Simulation summary

| formula | symmetry | system | method | result |
|---|---|---|---|---|
| Pd3Au4 | Immm | - | r2SCAN+rVV10 | Wulff shape elongation 1.04; equilibrium morphology flatness 1; area-weighted mean surface energy from the Wulff construction 1.626 J/m2; E_f of a 5 nm nanoparticle 0.107 eV/atom; Wulff shape sphericity Ψ 0.93 |
| Zn6VO4(PO4)3(001) surface | P1 | - | r2SCAN meta-GGA | surface energy 0.68 J/m2 |
| TaSi | Cmcm | - | r2SCAN meta-GGA | G-modulus 106 GPa; Young's modulus E 273 GPa |
| HgTl2O | R3m | - | vdW-DF-cx | D_calc 10.97 g/cm3; energy relative to the most stable decomposition products 15 meV/atom |
| CaCoN | P42/mmc | neutral vacancy on the nitrogen sublattice, in the nitrogen-rich limit | r2SCAN meta-GGA | formation energy 4.03 eV |
| LiRuP | P4/nmm | - | r2SCAN meta-GGA | heat of formation -0.78 eV/atom |
| MnNi4Zn3 | I4/mmm | (101) surface | r2SCAN meta-GGA | surface energy 1.70 J/m2 |
| Hf3Tc2In | P4/mmm | - | r2SCAN meta-GGA | D_calc 12.49 g/cm3; energy relative to the most stable decomposition products -26 meV/atom; atomisation energy per atom 6.17 eV/atom; DOS at the Fermi level 0.45 per eV per atom |
| Cu3Au4In(101) surface | I4/mmm | - | r2SCAN meta-GGA | surface energy 0.99 J/m2 |
| Sc2SiTe | I41/amd | (100) surface | r2SCAN+rVV10 | surface energy 0.71 J/m2 |
| Lu3Co2Cd | P4/mmm | - | r2SCAN meta-GGA | G-modulus 50 GPa; Young's modulus E 124 GPa |
| Zn2WO4 | C2/c | As on O's site | the study of a defect (r2SCAN, along one configuration coordinate) | full width at half height of the defect luminescence band at 300 K 0.51 eV; Huang-Rhys factor of the defect 44.1 |
| CaAl2As2O7 | R-3c | - | r2SCAN meta-GGA | D_calc 3.44 g/cm3; energy relative to the most stable decomposition products 5 meV/atom; atomisation energy per atom 5.42 eV/atom |
| KTeS3 | P-1 | - | r2SCAN meta-GGA | D_calc 2.92 g/cm3; energy relative to the most stable decomposition products 23 meV/atom; atomisation energy per atom 2.91 eV/atom |
| YCuS2 | P3m1 | - | HSE06 hybrid DFT | calculated Eg 2.35 eV |
| SrSi2O5 | Cmce | - | HSE06 with spin-orbit coupling where it matters, over all directions | CBM effective mass 0.44 m0 |